low quartz (SiO2), Bi at the Si position, total magnetic moment 1 μB for q = 0 and 0 μB for q = -1 / HISS (remark: such values missed their lab check) / energy released on relaxing charge state 0 from the equilibrium geometry of charge state -1 to its own 1.48 eV / energy released on relaxing charge state -1 from the equilibrium geometry of charge state 0 to its own 1.51 eV
monoclinic HfO2, Re at the Hf position, M_tot = 3 μ_B at q = -2, M_tot = 2 μ_B at q = -3, metastable state at q = -3 / DD-r2SCAN (remark: one charge is never the lowest (negative U); the spin is unsure; such values missed their lab check) / energy released on relaxing charge state -2 from the equilibrium geometry of charge state -3 to its own 0.99 eV / electron–phonon coupling strength (Huang–Rhys factor) in charge state -2, from the geometry of charge state -3 33 / effective phonon energy at charge -2, -2/-3 configuration coordinate 24 meV / energy released on relaxing charge state -3 from the equilibrium geometry of charge state -2 to its own 0.83 eV / electron–phonon coupling strength (Huang–Rhys factor) in charge state -3, from the geometry of charge state -2 29 / effective phonon energy at charge -3, -2/-3 configuration coordinate 22 meV
beta-Si3N4, Sb at the N position, nitrogen site having 3 silicon neighbours, mean distance 1.74 Å, excess of spin-up over spin-down worth 0 μB at charge +2 and 1 μB at charge +1, charge +2 relaxed to a metastable form / DD-r2SCAN (remark: it has rearranged away from the named sites; one charge is never the lowest (negative U); such values missed their lab check) / energy released on relaxing charge state +2 from the equilibrium geometry of charge state +1 to its own 1.32 eV / electron–phonon coupling strength (Huang–Rhys factor) in charge state +2, from the geometry of charge state +1 31 / effective phonon energy at charge +2, +2/+1 configuration coordinate 38 meV / energy released on relaxing charge state +1 from the equilibrium geometry of charge state +2 to its own 1.26 eV / electron–phonon coupling strength (Huang–Rhys factor) in charge state +1, from the geometry of charge state +2 31 / effective phonon energy at charge +1, +2/+1 configuration coordinate 36 meV
Si, complex formed by C in an interstitial position and H in an interstitial position, total magnetic moment 1 μB for q = 0 and 0 μB for q = -1 / HISS (remark: such values missed their lab check) / energy released on relaxing charge state 0 from the equilibrium geometry of charge state -1 to its own 0.27 eV / electron–phonon coupling strength (Huang–Rhys factor) in charge state 0, from the geometry of charge state -1 14 / effective phonon energy at charge 0, 0/-1 configuration coordinate 20 meV / energy released on relaxing charge state -1 from the equilibrium geometry of charge state 0 to its own 0.18 eV / electron–phonon coupling strength (Huang–Rhys factor) in charge state -1, from the geometry of charge state 0 9.3 / effective phonon energy at charge -1, 0/-1 configuration coordinate 19 meV